Computed values

Task: estimate the PBEsol ΔSCF on HSE06 geometries result for a Hf atom (bonded to 6 O at 2.03 to 2.25 Å and 1 H at 2.04 Å; bonded to the added H; 1.0 Å into the monoclinic HfO2 from the interface) at an O vacancy with added 2 H (charge 0; 0.3 Å into the amorphous SiO2 from the interface) in a stack of m-HfO2(001) on a-SiO2 (remark: atoms' shifts narrowly missed their lab check; one small model of the interface; atoms move off their sites; the frozen core made Hf's shifts 21% too large in test molecules).
Answer: Hf 4f core-level shift relative to the mean binding energy inside the defect-free monoclinic HfO2 0.14 eV, initial-state component of the Hf 4f CLS vs. the mean line in the interior of pristine m-HfO2 0.07 eV and final-state binding-energy shift ΔE_final of Hf 4f w.r.t. the interior average of pristine monoclinic-phase HfO2 0.07 eV